Compound  Case  Method  Remark  Oxygen-17 quadrupolar coupling C_Q [MHz]
amorphous InGaZnO4 quenched at 270 K/ps  O atom (bonded to 2 In and 2 Zn; 3.92 Å from the defect) at interstitial H (charge +1; as a hydroxyl; nearest metals Ga at 2.4 Å, Zn at 2.6 Å, Ga at 2.6 Å, In at 2.7 Å and In at 2.7 Å)  LAK on r2SCAN geometries  such values missed their lab check; a learned potential made the glass  4.38